Simulation summary

1. O3 Ru1 Ti1 (R3c), +2% [0001] uniaxial strain, lateral dimensions fixed: DFT (PBE) theoretical smallest direct gap 0.360 eV
2. S1 Se1 Ti1 (P3m1), lattice fixed to that of ZrSSe: DFT (r2SCAN) theoretical smallest direct gap 0.423 eV